Computed values

the gas-phase reaction Si(NHEt)(OMe)3 → Si(NH2)(OMe)3 + C2H4 by transition-state theory on r2SCAN-D4//PBE0-D3(BJ) (remark: not checked against measurements) -> decadic logarithm of k∞ in s⁻¹ at a temperature of 200 °C -19.1, decadic logarithm of k∞ in s⁻¹ at a temperature of 300 °C -13.4, decadic logarithm of k∞ in s⁻¹ at a temperature of 400 °C -9.4
the gas-phase reaction Si(OMe)3(OEt) → SiH(OMe)3 + MeCHO by transition-state theory on r2SCAN-D4//PBE0-D3(BJ) (remark: not checked against measurements) -> decadic logarithm of k∞ in s⁻¹ at a temperature of 200 °C -19.3, decadic logarithm of k∞ in s⁻¹ at a temperature of 300 °C -13.6, decadic logarithm of k∞ in s⁻¹ at a temperature of 400 °C -9.7